DFT results

Formula  Space group  Theory  ρ [g/cm3]  Energy relative to competing phases [meV/atom]  Atomisation energy per atom [eV atom⁻¹]
Li$_2$BeGeO$_4$  P2$_1$/c, No. 14  r2SCAN+rVV10  3.51  23  5.21
LaCuOTe  P4/nmm  r2SCAN  7.02  3  5.32